DFT results

formula	case	functional	remark	result
rutile (TiO2)	H interstitial, charge 0, spin 1/2, about C1 symmetry, nucleus: Ti with 6 O at 1.88 to 2.02 Å, 2.83 Å from the atom with the most spin	r2SCAN on HSE06 geometries	hardly checked against measurements for such a metal; the orbital term is left out, and may be large; in a test radical the isotropic part was over 25% off the all-electron value	⁴⁷Ti anisotropic hyperfine coupling b (A∥ = a + 2b) -2.25 MHz
amorphous multicomponent oxide with In, Ga and Zn cations in a mole ratio of 4:2:3	Zn atom (bonded to 4 O; 3.06 Å from the defect) at an O vacancy (charge +2; the missing O was bonded to 3 In; nearest metals In at 2.3 Å, In at 2.4 Å, In at 2.7 Å, Ga at 3.0 Å and Zn at 3.1 Å)	DFT (r2SCAN)	such values missed their lab check; a learned potential made the glass; includes a lasting rearrangement of the glass	zinc-67 quadrupolar coupling C_Q 22.9 MHz; asymmetry η_Q of the quadrupole coupling tensor 0.30
Al(acac)(CH3) adsorbed on Al-terminated θ-CuAl2(001) precovered with 10.9 O per nm²	1.46 nm² cell, acac: acetylacetonate	optB88-vdW//rev-vdW-DF2	the same calculation in rev-vdW-DF2 missed its lab check on clean surfaces; the surface itself rearranges; the layer rearranges into a lower form than its reference; the layer has a lower arrangement that the search missed; may include a further rebuilding of the surface	E_form using solid Al and CH4, H2O and H2 gases as references 1.88 eV
Ta2O5 (amorphous)	one Ar atom, passing through a ring of 5 Ta and 5 O at one periodic cell's bottleneck, centred 1.9 Å from the nearest atom of the undisturbed structure, closest contact 2.65 Å between Ar of the gas and O of the glass	r2SCAN on r2SCAN+rVV10 geometries	not checked against measurements; a learned potential made the glass	permeation activation energy E_P (maximum along the most favorable pathway through the glass, measured from the free gas) 1.80 eV; overall diffusion barrier along the optimal minimum-energy path (MEP) through the glass, referenced to the lowest-energy site 1.56 eV
rocksalt-structured AlN with substitutional Lu at a cation fraction of 25%	zero stress, one Al36Lu12N48 special quasirandom structure (SQS)	DFT (PBEsol)	not checked against measurements	lattice parameter a 4.260 Å
atomic N on the ferromagnetic Co(0001) surface	2.1 N atoms/nm², most stable site	RPBE on rescaled rev-vdW-DF2 geometries	the same calculation in rev-vdW-DF2 missed its lab check on pure metals	reaction energy ΔE of NH3(g) → N(ads) + 3/2 H2(g) (ΔE < 0 exothermic) 0.74 eV
Mo_5/Si(100)-p(2×2), clean, asymmetric dimers	adsorbed without reacting with the surface	r2SCAN+rVV10	this method missed its lab check; an atom lies within the surface; rests on an intact structure that is metastable against reacting with the surface; the flat form isn't level	energy of the heaped or upright form less the flat-lying form -0.06 eV
hydroxylated α-cristobalite SiO2(101) with 4.9 single silanols per nm²	reaction O-SiMe3* + [AlMe2(OiPr)]2 → O-Al2Me3(OiPr)2* + SiMe4 (inhibitor's displacement; following O-H* + SiMe3(NMe2) → O-SiMe3* + HNMe2; the grafted Si is bonded to one O of the surface), cell cross-section 1.63 nm² parallel to the surface	rev-vdW-DF2//r2SCAN+rVV10	not checked against measurements	adsorption energy before reaction, E(adsorbed) − E(separated) -0.82 eV; reaction energy with both reactants and products at infinite separation -0.89 eV; energy of the separated products relative to the separated reactants, at the best site found -0.99 eV; ΔE_rxn from the separated reactants to the adsorbed products, prior to desorption -1.16 eV; energy cost of desorbing the gaseous product from the surface 0.28 eV